Relaxed structures from a DFT study of Sn on Se's site in MgZnSe2 (P-4m2)

They can include metastable forms and reference structures, such as a clean host or a free molecule. Learned potentials proposed many of the starting structures, and made any amorphous part.

A periodic cell (Mg12Se23SnZn12, charge +2), relaxed in r2SCAN+rVV10 with forces of up to 0.14 eV/Å left:
48
Lattice="-4.0806 -8.1612 -5.8158 4.0806 -8.1612 5.8158 -8.1612 4.0806 5.8158" pbc="T T T"
Zn -2.328 -10.106 -2.954
Zn -6.627 -6.221 -2.587
Se -2.151 -12.159 -1.618
Se -6.09 -8.238 -1.464
Se -1.966 -8.122 -1.537
Se -6.103 -4.175 -1.487
Se -1.986 -4.018 -1.395
Mg -4.081 -12.261 0.043
Mg -4.005 -8.222 -0.003
Mg -8.087 -8.267 0.143
Mg -8.117 -4.147 0.147
Mg -4.043 -4.143 0.057
Mg 0.05 -3.97 0.073
Mg -0.066 -8.097 0.197
Sn 0.462 -13.494 0.879
Se -0.028 -10.635 1.397
Se -0.135 -1.802 1.438
Se -4.12 -10.237 1.561
Se -3.976 -6.208 1.561
Se -0.031 -6.034 1.575
Se -7.96 -2.123 1.631
Se -4.101 -2.138 1.615
Se -8.13 -6.223 1.721
Zn -5.937 -6.03 2.834
Zn -10.082 -1.79 2.829
Zn -2.081 -10.338 2.871
Zn 2.023 -6.093 2.904
Zn -2.067 -2.11 2.926
Zn -6.109 -10.339 2.994
Zn -1.988 -6.162 3.037
Zn -6.047 -2.127 3.09
Se 1.835 -8.206 4.142
Se -2.033 -8.292 4.248
Se -2.048 -4.11 4.347
Se -6.085 -12.331 4.418
Se -6.038 -0.065 4.43
Se -6.154 -8.374 4.545
Mg -8.186 -6.753 4.525
Se -6.165 -4.246 4.478
Mg 3.877 -8.027 5.555
Mg -3.959 -8.269 5.913
Mg -0.053 -8.303 5.853
Mg -4.037 -4.174 5.924
Se -0.083 -6.199 7.323
Se -4.061 -6.221 7.406
Se -4.057 -2.139 7.45
Zn -6.137 -6.222 8.692
Zn -2.075 -6.223 8.823

A periodic cell (Mg12Se23SnZn12, charge +2), relaxed in r2SCAN+rVV10:
48
Lattice="-4.0806 -8.1612 -5.8158 4.0806 -8.1612 5.8158 -8.1612 4.0806 5.8158" pbc="T T T"
Zn -2.343 -10.048 -2.958
Zn -6.636 -6.22 -2.566
Se -2.264 -12.17 -1.7
Se -2.031 -8.074 -1.553
Se -6.115 -8.243 -1.452
Se -6.106 -4.175 -1.47
Se -2 -4.004 -1.406
Mg -4.04 -8.209 0.013
Mg -0.088 -8.16 0.115
Mg -4.043 -4.141 0.068
Mg 0.032 -3.966 0.077
Mg -8.088 -8.248 0.178
Mg -8.105 -4.135 0.185
Sn 0.495 -13.527 0.882
Se -0.036 -10.662 1.349
Se -0.147 -1.78 1.416
Se -0.062 -6.086 1.509
Se -4.101 -10.245 1.553
Se -4.011 -6.202 1.578
Se -4.095 -2.123 1.609
Se -7.947 -2.111 1.669
Se -8.126 -6.214 1.782
Zn 1.984 -6.115 2.84
Zn -2.064 -10.352 2.869
Zn -5.939 -5.927 2.889
Zn -2.061 -2.105 2.919
Zn -10.086 -1.798 2.851
Zn -6.066 -10.339 3.01
Zn -1.99 -6.172 3.009
Zn -6.014 -2.085 3.114
Se 1.83 -8.208 4.104
Se -2.017 -8.299 4.235
Se -2.05 -4.12 4.326
Se -6.064 -12.322 4.44
Mg -8.221 -7.038 4.499
Se -6.121 -4.164 4.507
Se -6.034 -0.033 4.46
Se -6.083 -8.399 4.575
Mg 3.869 -8.014 5.518
Mg -0.033 -8.301 5.836
Mg -3.897 -8.263 5.947
Mg -4.004 -4.148 5.94
Mg -0.023 -4.113 5.862
Se -0.073 -6.206 7.325
Se -4.039 -6.204 7.419
Se -4.033 -2.123 7.48
Zn -6.147 -6.227 8.66
Zn -2.053 -6.206 8.847

A periodic cell (Mg12Se23SnZn12, charge +2, atomic moments summing to 1 μB), relaxed in r2SCAN+rVV10 with forces of up to 0.14 eV/Å left:
48
Lattice="-4.0806 -8.1612 -5.8158 4.0806 -8.1612 5.8158 -8.1612 4.0806 5.8158" pbc="T T T"
Zn -2.265 -10.252 -2.946
Zn -6.601 -6.146 -2.615
Se -2.056 -12.214 -1.482
Se -6.109 -8.193 -1.499
Se -1.995 -8.214 -1.505
Se -6.08 -4.106 -1.523
Se -2.044 -4.111 -1.545
Mg -4.061 -8.215 0.019
Mg -4.039 -4.165 0.023
Mg -0.01 -3.995 -0.014
Mg -4.086 -12.231 0.062
Mg -8.103 -4.187 0.079
Mg -0.062 -7.931 0.215
Sn 0.335 -13.575 0.906
Se -0.028 -10.169 1.468
Se -0.107 -1.922 1.487
Se -4.131 -10.211 1.585
Se -4.009 -6.198 1.578
Se -0.007 -5.922 1.648
Se -8.023 -2.148 1.565
Se -4.101 -2.148 1.569
Se -8.164 -6.241 1.681
Zn -6.011 -6.04 2.817
Zn -2.065 -10.214 2.866
Zn -10.025 -2.072 2.919
Zn -2.093 -2.091 2.928
Zn -6.136 -10.362 2.988
Zn -2.006 -6.113 3.048
Zn 2.058 -6.115 2.967
Zn -6.067 -2.157 3.018
Se -6.01 -12.421 4.306
Se -2.038 -8.218 4.297
Se 1.997 -8.202 4.257
Se -6.193 -4.231 4.437
Se -2.058 -4.066 4.369
Se -6.077 -0.107 4.366
Se -6.248 -8.433 4.594
Mg -8.167 -6.693 4.752
Mg 0.001 -8.299 5.822
Mg -4.018 -8.254 5.884
Mg -4.071 -4.167 5.907
Mg -4.046 -0.117 5.909
Se -0.04 -6.205 7.28
Se -4.074 -6.221 7.381
Se -4.074 -2.132 7.431
Zn -2.043 -6.285 8.733
Zn -6.14 -6.15 8.681
Mg -4.057 -4.084 11.465

A periodic cell (Mg24Se47SnZn24, charge +2), relaxed in r2SCAN+rVV10:
96
Lattice="0 8.1612 11.6317 8.1612 -12.2419 0 8.1612 12.2419 0" pbc="T T T"
Mg 8.161 0.007 0.045
Mg 4.091 4.116 0.007
Mg 8.146 4.104 0.027
Mg 8.156 8.246 0.048
Mg 4.048 -4.102 0.062
Mg 12.22 -4.079 0.05
Mg 12.201 -0.001 0.07
Mg 12.154 4.056 0.097
Mg 8.17 -4.036 0.22
Sn 7.626 -9.354 0.895
Se 8.134 -6.469 1.415
Se 4.104 2.036 1.487
Se 8.082 2.056 1.546
Se 8.157 6.162 1.536
Se 8.201 10.364 1.501
Se 4.103 -2.038 1.55
Se 8.164 -1.999 1.637
Se 12.224 -2.044 1.572
Se 11.975 2.024 1.574
Se 4.103 6.112 1.556
Se 12.201 6.108 1.574
Zn 14.062 2.382 2.798
Zn 10.214 -6.181 2.853
Zn 6.075 -6.111 2.924
Zn 6.109 2.073 2.942
Zn 6.153 6.17 2.949
Zn 10.213 10.156 2.898
Zn 6.148 10.312 2.889
Zn 6.094 -2.005 2.988
Zn 10.226 -2.044 3.004
Zn 10.034 2.023 3.011
Zn 10.152 6.112 2.958
Zn 2.467 1.99 3.187
Se 14.331 0.202 4.13
Se 10.177 -4.168 4.272
Se 6.123 -4.077 4.297
Se 6.093 0.044 4.346
Se 1.937 4.042 4.287
Se 6.082 4.099 4.329
Se 6.144 8.238 4.269
Se 10.203 8.167 4.323
Se 10.189 12.196 4.326
Se 10.162 -0.01 4.384
Se 10.113 4.08 4.368
Se 14.205 4.212 4.413
Mg 12.334 0.032 5.716
Mg 8.156 -4.112 5.829
Mg 4.023 4.088 5.815
Mg 4.094 8.136 5.784
Mg 8.147 8.16 5.841
Mg 8.089 12.275 5.802
Mg 4.073 -0.068 5.87
Mg 8.118 -0.034 5.885
Mg 8.093 4.051 5.902
Mg 16.246 4.089 5.901
Mg 12.156 4.198 5.867
Mg 12.247 8.145 5.862
Se 12.401 2.086 7.243
Se 3.993 2.02 7.349
Se 4.108 6.099 7.348
Se 4.135 10.223 7.254
Se 8.168 10.223 7.33
Se 8.147 -6.109 7.405
Se 8.155 -2.081 7.371
Se 8.154 6.105 7.384
Se 12.258 10.175 7.421
Se 8.173 14.278 7.371
Se 8.162 1.986 7.505
Se 12.215 6.156 7.473
Zn 10.266 -2.031 8.621
Zn 5.973 2.206 8.627
Zn 10.521 2.003 8.657
Zn 2.064 6.102 8.716
Zn 6.127 10.195 8.704
Zn 6.145 -2.133 8.763
Zn 6.131 6.125 8.753
Zn 10.15 6.108 8.803
Zn 14.287 6.121 8.811
Zn 10.171 10.186 8.753
Zn 6.171 14.286 8.785
Zn 10.142 14.281 8.815
Se 10.288 -0.003 10.028
Se 2.179 8.18 10.013
Se 2.039 4.097 10.142
Se 6.154 8.156 10.112
Se 6.121 12.224 10.113
Se 10.189 12.23 10.132
Se 6.168 4.029 10.218
Se 10.126 3.964 10.173
Se 14.267 4.08 10.17
Se 10.186 8.15 10.15
Se 14.312 8.173 10.247
Se 6.172 -0.15 10.322
Mg 8.236 1.411 10.354
Mg 0.199 8.281 11.519
Mg 4.128 8.125 11.628

A periodic cell (Mg24Se47SnZn24, charge +2), relaxed in r2SCAN+rVV10:
96
Lattice="0 8.1612 11.6317 8.1612 -12.2419 0 8.1612 12.2419 0" pbc="T T T"
Mg 4.09 -4.057 0.016
Mg 12.265 -4.07 0.033
Mg 4.105 0.025 0.04
Mg 8.147 0.032 0.017
Mg 8.179 4.134 0.002
Mg 8.158 8.282 0.028
Mg 4.175 4.091 0.074
Mg 8.143 -4.015 0.182
Sn 8.709 -9.328 0.864
Se 8.177 -6.445 1.386
Se 4.079 -2.02 1.546
Se 12.21 -2.01 1.522
Se 4.344 2.052 1.543
Se 8.242 2.082 1.516
Se 12.219 2.065 1.459
Se 4.118 6.142 1.547
Se 12.203 6.132 1.518
Se 8.159 6.193 1.509
Se 8.108 10.405 1.477
Se 8.143 -1.98 1.6
Zn 6.085 -6.148 2.821
Zn 2.261 2.408 2.781
Zn 10.238 -6.078 2.888
Zn 10.209 -1.979 2.947
Zn 10.213 2.095 2.916
Zn 6.165 6.143 2.941
Zn 10.16 6.185 2.925
Zn 6.1 10.197 2.868
Zn 10.162 10.34 2.878
Zn 6.079 -2.014 2.969
Zn 6.29 2.045 2.979
Zn 13.851 2.028 3.167
Se 1.984 0.233 4.113
Se 6.128 -4.138 4.24
Se 10.159 8.259 4.245
Se 10.182 -4.047 4.263
Se 14.285 -0.012 4.302
Se 10.22 0.066 4.314
Se 6.206 4.103 4.335
Se 10.235 4.122 4.304
Se 14.37 4.086 4.263
Se 6.106 8.196 4.298
Se 6.156 0.016 4.354
Se 2.111 4.254 4.385
Mg 3.986 0.054 5.684
Mg 8.15 -4.089 5.795
Mg 12.239 -0.04 5.848
Mg 12.286 4.121 5.793
Mg 4.162 4.228 5.836
Mg 4.061 8.179 5.827
Mg 8.154 8.187 5.815
Mg 12.207 8.162 5.756
Mg 8.219 12.299 5.782
Mg 8.197 -0.005 5.856
Mg 0.066 4.115 5.868
Mg 8.222 4.079 5.872
Se 3.928 2.108 7.21
Se 12.171 10.252 7.222
Se 8.16 -2.056 7.335
Se 12.336 2.049 7.322
Se 12.199 6.128 7.328
Se 8.142 10.247 7.307
Se 8.152 14.306 7.344
Se 8.16 -6.084 7.375
Se 8.165 6.13 7.356
Se 4.099 6.189 7.436
Se 4.055 10.202 7.393
Se 8.161 2.013 7.476
Zn 6.046 -1.999 8.577
Zn 5.824 2.043 8.611
Zn 10.358 2.221 8.601
Zn 10.166 -2.111 8.731
Zn 10.175 6.146 8.739
Zn 14.246 6.133 8.69
Zn 6.137 10.208 8.734
Zn 10.182 10.221 8.681
Zn 2.027 6.146 8.773
Zn 6.163 6.131 8.764
Zn 6.187 14.315 8.792
Zn 10.159 14.311 8.751
Se 6.031 0.025 9.985
Se 14.13 8.217 9.98
Se 6.185 3.996 10.137
Se 2.044 4.104 10.134
Se 14.278 4.129 10.117
Se 6.123 8.169 10.122
Se 10.155 8.183 10.086
Se 6.136 12.258 10.104
Se 10.199 12.251 10.083
Se 10.149 4.047 10.189
Se 1.998 8.193 10.212
Se 10.161 -0.121 10.285
Mg 8.092 1.413 10.335
Mg 16.11 8.31 11.482
Mg 12.184 8.151 11.599
Mg 12.234 12.298 11.599

A periodic cell (Mg12Se23SnZn12, charge +1, atomic moments summing to 0.5 μB), relaxed in r2SCAN+rVV10:
48
Lattice="-4.0806 -8.1612 -5.8158 4.0806 -8.1612 5.8158 -8.1612 4.0806 5.8158" pbc="T T T"
Sn -4.033 -6.08 -3.916
Zn -6.487 -6.073 -2.806
Zn -1.833 -6.093 -2.603
Se -2.21 -12.21 -1.725
Se -6.097 -8.116 -1.516
Se -6.152 -4.059 -1.466
Se -1.896 -8.209 -1.341
Se -1.919 -3.985 -1.328
Mg -8.128 -8.128 0.044
Mg -4.036 -8.121 0.011
Mg -4.061 -4.064 0.037
Mg -8.185 -4.027 0.101
Mg 0.119 -8.355 0.169
Mg 0.109 -3.88 0.17
Se -0.043 -6.121 1.431
Se -0.006 -10.609 1.543
Se -4.064 -10.2 1.474
Se -4.08 -6.105 1.534
Se 0.016 -1.628 1.535
Se -8.129 -6.092 1.559
Se -8.107 -2.003 1.628
Se -4.096 -2.018 1.557
Zn -6.08 -10.196 2.855
Zn -2.072 -10.235 2.895
Zn -6.086 -6.085 2.934
Zn -2.027 -6.117 2.885
Zn -10.168 -5.977 2.897
Zn -2.048 -1.976 2.883
Zn -6.09 -2.023 3.007
Se 1.863 -8.176 4.122
Se -2.062 -8.18 4.242
Se -2.025 -4.042 4.217
Se -6.064 -12.21 4.267
Se -6.061 -8.179 4.257
Se -6.101 -4.089 4.357
Se -6.096 0.043 4.366
Mg -8.276 -8.222 5.411
Mg -4.059 -8.184 5.846
Mg -0.055 -8.193 5.803
Mg -4.022 -4.069 5.794
Mg -0.03 -4.061 5.778
Se -4.101 -6.112 7.323
Se -0.153 -6.114 7.278
Se -4.059 -2.039 7.329
Zn -6.175 -2.041 8.583
Zn -6.106 -6.229 8.709
Zn -2.118 -6.132 8.754
Mg -4.195 -3.975 11.253

A periodic cell (Mg24Se47SnZn24), relaxed in r2SCAN+rVV10:
96
Lattice="0 8.1612 11.6317 8.1612 -12.2419 0 8.1612 12.2419 0" pbc="T T T"
Mg 4.08 -4.071 0.028
Mg 12.236 -4.073 0.024
Mg 4.086 4.057 0.041
Mg 8.154 4.11 0.017
Mg 12.224 4.056 0.038
Mg 8.158 -4.291 0.095
Mg 4.073 0.028 0.064
Mg 8.146 -0.05 0.065
Mg 12.207 0.024 0.057
Mg 8.159 8.354 0.061
Se 8.15 -6.522 1.516
Se 8.156 -2.151 1.534
Se 8.157 2.043 1.527
Se 4.075 6.117 1.533
Se 12.235 6.116 1.533
Se 8.153 6.209 1.483
Se 8.152 10.534 1.504
Se 4.078 -2.033 1.554
Se 12.236 -2.034 1.551
Se 12.153 2.046 1.591
Se 4.162 2.052 1.595
Sn 8.162 -10.097 1.816
Zn 6.096 -6.205 2.93
Zn 10.205 -6.198 2.917
Zn 6.125 -2.057 2.931
Zn 10.191 -2.057 2.93
Zn 6.177 2.044 2.944
Zn 10.139 2.044 2.944
Zn 6.136 6.137 2.895
Zn 10.174 6.144 2.89
Zn 6.117 10.275 2.927
Zn 10.193 10.287 2.924
Zn 2.19 2.091 3.067
Zn 14.13 2.056 3.059
Se 6.12 -4.126 4.273
Se 10.18 -4.124 4.27
Se 6.138 -0.014 4.313
Se 10.174 -0.014 4.313
Se 6.151 4.11 4.296
Se 10.157 4.114 4.291
Se 6.145 8.187 4.256
Se 10.158 8.198 4.25
Se 2.089 -0.008 4.401
Se 14.223 -0.025 4.408
Se 2.119 4.148 4.449
Se 14.199 4.127 4.439
Mg 8.15 -4.101 5.811
Mg 8.156 -0.003 5.848
Mg 8.156 4.106 5.847
Mg 4.092 8.133 5.766
Mg 12.206 8.132 5.766
Mg 8.152 8.166 5.827
Mg 4.125 0.004 5.873
Mg 12.184 0.002 5.88
Mg 4.171 4.123 5.889
Mg 12.142 4.117 5.877
Mg 8.158 12.26 5.855
Mg 8.153 16.325 5.851
Se 8.147 -2.063 7.345
Se 4.121 10.157 7.308
Se 12.177 10.16 7.304
Se 8.147 -6.111 7.371
Se 4.062 2.065 7.363
Se 8.164 2.054 7.359
Se 12.263 2.07 7.362
Se 8.151 6.137 7.378
Se 4.132 6.156 7.383
Se 12.169 6.151 7.376
Se 8.153 10.198 7.359
Se 8.164 14.296 7.389
Zn 6.043 -2.065 8.644
Zn 10.251 -2.067 8.643
Zn 6.099 2.093 8.707
Zn 10.228 2.092 8.71
Zn 2.057 6.102 8.703
Zn 14.237 6.091 8.698
Zn 6.127 10.197 8.748
Zn 6.142 6.143 8.798
Zn 10.16 6.138 8.795
Zn 10.174 10.199 8.751
Zn 6.134 14.297 8.771
Zn 10.195 14.3 8.773
Se 5.996 -0.004 9.995
Se 10.317 -0.003 9.993
Se 2.118 8.164 10.05
Se 14.158 8.156 10.037
Se 2.03 4.112 10.147
Se 14.287 4.108 10.148
Se 6.115 12.242 10.125
Se 10.195 12.243 10.126
Se 6.144 4.071 10.164
Se 10.172 4.071 10.164
Se 6.116 8.176 10.166
Se 10.172 8.175 10.159
Mg 8.158 -0.196 11.215
Mg 8.13 -3.874 11.318

A periodic cell (Mg24Se47SnZn24, charge +4), relaxed in r2SCAN+rVV10:
96
Lattice="0 8.1612 11.6317 8.1612 -12.2419 0 8.1612 12.2419 0" pbc="T T T"
Mg 4.106 -4.112 0.036
Mg 12.254 -4.077 0.027
Mg 4.233 -0.125 0.034
Mg 8.203 -0.029 0.018
Mg 12.238 -0.046 0.042
Mg 12.244 4.094 0.036
Mg 4.235 4.174 0.024
Mg 8.149 -3.989 0.146
Mg 8.141 8.033 0.155
Sn 1.37 2.033 0.36
Se 8.18 -6.159 1.54
Se 3.96 2.03 1.47
Se 8.163 2.023 1.517
Se 12.18 2.029 1.514
Se 4.126 -2.09 1.576
Se 12.228 -2.061 1.563
Se 8.176 -1.985 1.629
Se 8.189 6.015 1.61
Se 4.134 6.137 1.561
Se 12.217 6.104 1.557
Se 8.176 10.19 1.563
Zn 6.086 -6.113 2.874
Zn 10.252 -6.082 2.866
Zn 10.159 2.037 2.95
Zn 10.249 10.114 2.894
Zn 6.086 10.158 2.903
Zn 6.145 -2.085 2.985
Zn 10.224 -2.041 2.977
Zn 6.165 6.126 2.959
Zn 10.219 6.088 2.989
Zn 6.38 2.021 3.105
Zn 13.792 2.022 3.238
Zn 2.527 2.028 3.44
Se 6.128 -4.135 4.315
Se 10.216 -4.109 4.306
Se 6.076 -0.017 4.34
Se 10.217 0.009 4.329
Se 10.199 4.035 4.344
Se 2.024 4.146 4.338
Se 6.097 4.07 4.332
Se 14.317 4.091 4.289
Se 10.199 8.138 4.317
Se 6.149 8.153 4.313
Se 6.156 12.207 4.301
Se 10.181 12.163 4.331
Mg 8.176 -4.127 5.8
Mg 8.167 -0.012 5.812
Mg 12.255 -0.03 5.832
Mg 12.258 4.072 5.82
Mg 4.098 8.144 5.802
Mg 12.238 8.128 5.823
Mg 4.057 -0.04 5.9
Mg 4.085 4.125 5.877
Mg 8.152 4.058 5.859
Mg 8.171 8.148 5.851
Mg 8.151 12.259 5.897
Mg 8.14 16.307 5.886
Se 8.161 -2.07 7.304
Se 4 2.056 7.337
Se 12.182 6.086 7.344
Se 4.155 10.172 7.334
Se 8.134 -6.111 7.41
Se 8.123 1.992 7.4
Se 12.306 2.024 7.36
Se 4.132 6.147 7.407
Se 8.16 6.093 7.363
Se 8.195 10.19 7.355
Se 12.24 10.151 7.355
Se 8.165 14.295 7.398
Zn 10.23 -2.058 8.506
Zn 10.238 2.339 8.509
Zn 2.072 5.802 8.551
Zn 6.128 -2.067 8.651
Zn 5.987 2.025 8.699
Zn 14.158 6.103 8.712
Zn 6.186 10.179 8.737
Zn 10.215 10.177 8.75
Zn 6.191 6.06 8.797
Zn 10.17 6.129 8.756
Zn 6.159 14.32 8.799
Zn 10.18 14.251 8.795
Se 6.061 -0.054 10.062
Se 6.182 8.139 10.111
Se 10.228 8.145 10.13
Se 14.229 8.177 10.081
Se 6.175 12.23 10.094
Se 10.233 12.213 10.126
Se 10.281 -0.124 10.151
Se 6.159 4.006 10.161
Se 10.166 4.068 10.181
Se 2.118 8.258 10.167
Se 10.171 16.306 10.207
Se 6.156 16.364 10.169
Mg 8.13 0.962 10.915
Mg 8.135 19.425 10.961
Mg 8.197 12.223 11.63

A periodic cell (Mg24Se47SnZn24, charge -1, atomic moments summing to 0.5 μB), relaxed in r2SCAN+rVV10:
96
Lattice="0 8.1612 11.6317 8.1612 -12.2419 0 8.1612 12.2419 0" pbc="T T T"
Mg 4.058 -4.063 0.018
Mg 8.145 -4.105 0.045
Mg 12.227 -4.071 0.009
Mg 8.127 0.009 0.031
Mg 12.22 0.034 0.045
Mg 4.055 4.06 0.036
Mg 8.143 4.087 0.002
Mg 12.234 4.056 0.034
Mg 8.145 8.214 0.024
Mg 4.031 0.044 0.061
Se 8.142 -6.19 1.498
Se 4.065 -2.026 1.548
Se 8.146 -2.039 1.543
Se 12.231 -2.032 1.539
Se 8.152 2.055 1.535
Se 4.064 6.127 1.529
Se 8.144 6.139 1.512
Se 12.223 6.126 1.526
Se 8.147 10.278 1.511
Sn 8.167 -10.198 1.617
Se 12.159 2.05 1.581
Se 4.148 2.059 1.592
Zn 6.112 -6.146 2.907
Zn 10.171 -6.147 2.904
Zn 6.105 -2.029 2.932
Zn 10.194 -2.033 2.923
Zn 10.156 2.044 2.925
Zn 6.157 2.051 2.935
Zn 6.109 6.131 2.907
Zn 10.181 6.129 2.905
Zn 6.121 10.248 2.923
Zn 10.175 10.249 2.929
Zn 2.086 2.069 3
Zn 14.231 2.052 2.977
Se 6.103 -4.084 4.286
Se 10.18 -4.083 4.282
Se 6.13 0.007 4.322
Se 10.179 0.001 4.317
Se 6.131 4.102 4.306
Se 10.156 4.097 4.3
Se 6.115 8.171 4.279
Se 10.165 8.168 4.28
Se 2.088 -0.037 4.388
Se 14.217 -0.039 4.38
Se 14.203 4.143 4.37
Se 2.087 4.159 4.388
Mg 8.142 -4.091 5.813
Mg 8.156 0 5.848
Mg 8.144 4.116 5.846
Mg 12.176 4.112 5.84
Mg 16.3 4.076 5.794
Mg 4.07 8.159 5.795
Mg 8.139 8.179 5.826
Mg 12.21 8.158 5.796
Mg 8.15 12.244 5.809
Mg 4.106 -0.013 5.872
Mg 12.202 -0.016 5.866
Mg 4.113 4.119 5.853
Se 8.138 -6.128 7.343
Se 4.054 2.065 7.345
Se 12.243 2.062 7.339
Se 8.15 14.285 7.349
Se 8.143 -2.054 7.351
Se 8.146 2.063 7.351
Se 4.112 6.148 7.36
Se 12.167 6.139 7.352
Se 8.134 6.15 7.374
Se 4.072 10.174 7.351
Se 8.139 10.206 7.364
Se 12.209 10.172 7.353
Zn 6.084 -2.058 8.716
Zn 10.199 -2.054 8.717
Zn 6.084 2.084 8.714
Zn 10.21 2.078 8.704
Zn 2.043 6.101 8.689
Zn 14.234 6.09 8.687
Zn 6.104 10.2 8.746
Zn 10.173 10.202 8.745
Zn 6.118 14.281 8.732
Zn 10.179 14.286 8.741
Zn 10.163 6.148 8.765
Zn 6.11 6.155 8.78
Se 6.035 0.027 10.03
Se 10.257 0.028 10.032
Se 14.18 8.121 10.046
Se 2.023 4.09 10.116
Se 6.111 4.096 10.136
Se 10.176 4.092 10.127
Se 14.268 4.083 10.114
Se 2.081 8.129 10.052
Se 10.171 8.177 10.147
Se 6.095 12.248 10.117
Se 10.193 12.247 10.119
Se 6.085 8.181 10.156
Mg 8.124 -4.057 11.435
Mg 8.144 -0.022 11.423

A periodic cell (Mg24Se47SnZn24, charge +3, atomic moments summing to 0.5 μB), relaxed in r2SCAN+rVV10:
96
Lattice="0 8.1612 11.6317 8.1612 -12.2419 0 8.1612 12.2419 0" pbc="T T T"
Mg 4.079 -4.072 0.013
Mg 12.25 -4.083 0.021
Mg 4.116 -0.014 0.018
Mg 8.154 0.038 0.016
Mg 4.175 4.116 0.02
Mg 8.18 4.121 0.006
Mg 8.153 8.214 0.027
Mg 8.127 -3.927 0.162
Sn 8.683 -9.075 0.809
Se 8.186 -6.36 1.384
Se 4.088 -2.037 1.544
Se 12.201 -2.033 1.518
Se 4.245 2.055 1.494
Se 8.182 2.076 1.524
Se 12.179 2.059 1.464
Se 4.112 6.133 1.535
Se 12.198 6.123 1.513
Se 8.158 6.16 1.527
Se 8.118 10.296 1.53
Se 8.148 -1.949 1.63
Zn 6.059 -6.133 2.836
Zn 10.25 -6.056 2.878
Zn 10.163 2.076 2.921
Zn 2.332 2.226 2.936
Zn 6.154 6.134 2.937
Zn 10.168 6.161 2.931
Zn 6.063 10.169 2.883
Zn 10.193 10.25 2.885
Zn 6.076 -2.023 2.981
Zn 10.22 -1.994 2.965
Zn 6.22 2.044 2.971
Zn 13.746 2.023 3.223
Se 1.975 0.137 4.165
Se 6.125 -4.133 4.255
Se 10.188 -4.061 4.282
Se 6.117 0.016 4.346
Se 14.27 -0.024 4.296
Se 10.215 0.054 4.321
Se 6.149 4.09 4.321
Se 10.211 4.103 4.311
Se 14.336 4.093 4.255
Se 2.038 4.194 4.311
Se 6.098 8.177 4.306
Se 10.183 8.218 4.281
Mg 4 0.015 5.743
Mg 8.147 -4.091 5.799
Mg 8.174 -0.012 5.827
Mg 12.235 -0.047 5.846
Mg 8.177 4.083 5.847
Mg 12.267 4.149 5.797
Mg 4.101 4.187 5.816
Mg 4.061 8.168 5.84
Mg 8.15 8.175 5.822
Mg 12.228 8.16 5.8
Mg 8.176 12.285 5.815
Mg 0.015 4.103 5.867
Se 3.918 2.082 7.233
Se 8.15 -2.045 7.325
Se 12.347 2.058 7.295
Se 8.153 10.23 7.322
Se 12.211 10.237 7.287
Se 8.15 -6.091 7.369
Se 8.145 2.009 7.445
Se 8.16 6.115 7.357
Se 12.208 6.131 7.369
Se 4.084 6.152 7.413
Se 4.052 10.201 7.394
Se 8.145 14.305 7.352
Zn 10.353 2.273 8.505
Zn 6.088 -1.976 8.633
Zn 5.812 2.008 8.631
Zn 10.156 -2.087 8.702
Zn 2.026 6.119 8.747
Zn 6.15 6.123 8.75
Zn 10.165 6.15 8.741
Zn 14.258 6.143 8.716
Zn 6.138 10.195 8.726
Zn 10.19 10.21 8.699
Zn 6.176 14.32 8.795
Zn 10.142 14.297 8.768
Se 14.179 8.238 10.043
Se 6.131 0.031 10.072
Se 6.179 3.986 10.13
Se 2.038 4.096 10.133
Se 14.271 4.128 10.126
Se 6.134 8.155 10.114
Se 10.171 8.172 10.104
Se 10.212 12.239 10.095
Se 6.149 12.252 10.091
Se 10.124 4.026 10.175
Se 2.043 8.194 10.158
Se 10.138 -0.067 10.251
Mg 8.133 1.615 10.255
Mg 16.222 8.022 11.429
Mg 12.193 8.142 11.619
Mg 12.248 12.288 11.602
